Computed values

GdTeCl (P4/nmm) by GGA-PBEsol => G_H 33.59 GPa, Hill-averaged Young's modulus 86.17 GPa, elastic modulus C11 96.39 GPa, elastic modulus C12 57.02 GPa, elastic modulus C13 40.76 GPa, elastic modulus C33 126.0 GPa
Sb3GaSe2S2Te2 (Cm) by rVV10 (remark: doubtful) => direction-averaged hole mass m_h (harmonic mean) 0.353 mₑ
Cs3RbAs4H4 (P1), P = 3 GPa by GGA-PBEsol => softest optical mode frequency at q = 0 (negative if unstable) 44.76 cm-1
BeHg3S2Se2 (Fmm2) by HSE => enthalpy of formation -0.44 eV atom⁻¹
Zr3NiN (Cmcm) by GGA-PBEsol => polycrystalline transverse sound velocity 3.392 km/s, Debye temperature from elastic constants 449.7 K
Hf2TiSe3Te3 (P3m1), P = 2 GPa by rVV10 (remark: without LO-TO splitting) => top zone-centre optical mode 259 cm-1
CaPdTe (P-6m2) by r²SCAN (remark: doubtful) => ρ_ph(300 K) in the ab plane 118.4 μΩ-cm, c-axis electron-phonon resistivity at 300 K 127.8 μΩ-cm, EPC constant λ 0.269, conduction-electron mean free path at 300 K 7.801 nm
Fr2MoOBr5 (I4mm), same cell size and shape as Fr2MoOCl5 by HISS (remark: without LO-TO splitting) => top zone-centre optical mode 1052 cm-1
CaLa3 (P-6m2) by AM05 => enthalpy of formation 0.05 eV atom⁻¹
Ta2V5 (I4/mmm) by HSE => calculated energy band gap 0.00 eV
HfNi6Ga (P4/mmm) by GGA-PBEsol => softest optical mode frequency at q = 0 (negative if unstable) 125.3 cm-1, ρ_ph(300 K) in the ab plane 18.93 μΩ-cm, c-axis electron-phonon resistivity at 300 K 18.21 μΩ-cm, EPC constant λ 0.121, conduction-electron mean free path at 300 K 12.67 nm
Mg3NbSbO8 (R3m) by GGA-PBEsol => average electronic part of the relative permittivity 3.703, polarization-averaged long-wavelength refractive index 1.924
MgBeCd4Se2Te4 (C2), under uniaxial strain of +2% in the [010] direction by BEEF-vdW => volume per atom 31.8 Å^3/atom
CsK3Pb4O6 (R3) by r2SCAN+rVV10 => direction-averaged hole mass m_h (harmonic mean) 0.329 mₑ, mixing energy relative to K2Pb2O3 and Cs2Pb2O3 in the I213 structure 16.34 meV atom⁻¹
LaAgSb2 (P4/nmm) by PET-OMat-S (machine-learned potential) => volume per atom 26.8 Å^3/atom
BaBiO2Br (I4mm), on the lattice of BaBiO2I by GGA-PBEsol => calculated direct band gap 2.284 eV
Sn2ZrSe6 (R-3), -3.6% biaxial strain in (0001), no Poisson relaxation by r2SCAN+D3(BJ) (remark: without LO-TO splitting) => top zone-centre optical mode 274 cm-1
ScSi2TaO8 (I-4m2) by GGA-PBEsol => bulk modulus K 231 GPa
MoCuPt (I4mm) by OFR2 => enthalpy of formation -0.10 eV atom⁻¹
CuInSn (Ima2) by r²SCAN => softest optical mode frequency at q = 0 (negative if unstable) 70.50 cm-1
Sc2Se3 (C2/c) by PET-OMAD-S (machine-learned potential) (remark: without LO-TO splitting) => top zone-centre optical mode 301 cm-1
AgHfVO5 (C2/c) by r²SCAN (remark: doubtful: it relaxed to a cell whose proportions differ from the given one's by over 8%) => direction-averaged hole mass m_h (harmonic mean) 3.661 mₑ
MgBi2Te4 (R-3m), +2.4% shear strain between [0001] and [1-100] by r2SCAN+D3(BJ) => softest optical mode frequency at q = 0 (negative if unstable) 26.95 cm-1
Rh3Hg2Sb (P-3m1) by SevenNet-l3i5 (machine-learned potential) => softest optical mode frequency at q = 0 (negative if unstable) 34.64 cm-1